Simulation summary

zinc-blende CdTe (F-43m), substitutional Ni impurity at the Cd site
functional: r2SCAN+rVV10
nearest-neighbour distance d_NN of Ni (neighbour: Te), charge 0: 2.58 angstrom
Ni dopant offset from the lattice site at q = 0: 0.08 angstrom
nearest-neighbour distance d_NN of Ni (neighbour: Te), charge -1: 2.55 angstrom
Ni dopant offset from the lattice site at q = -1: 0.01 angstrom

alpha-MoTe2, substitutional Ni impurity at the Mo site
functional: DFT-HSE06
remark: this charge state isn't settled
nearest-neighbour distance d_NN of Ni (neighbour: Te), charge -2: 2.47 angstrom
Ni dopant offset from the lattice site at q = -2: 0.75 angstrom